Within r²SCAN+rVV10, the Cl(i) defect in antimonselite (antimony selenide) is found to have a distance from the Cl atom to its nearest neighbour, Sb (charge -1) of 2.81 Å.